Computed values

Task: estimate the DFT-HSE06 result for ordered InP0.25Sb0.75 (R3m) (-1.5% [0001] uniaxial strain).
Answer: electronic DOS in a window of about ±0.2 eV centered on the Fermi energy 0.025 states/eV per atom